Computed values

orthorhombic Na2ZrGeS5 (Cmc2_1) | r2SCAN shifted to the HSE06 gap | refractive index n (λ → ∞) 2.34 | ε$_{inf}$ 5.49 | n(589 nm) 2.52 | Δn(λ → ∞) 0.093 | refractive-index anisotropy at 589 nm 0.141 | direct absorption onset at α = 1 μm⁻¹ 2.02 eV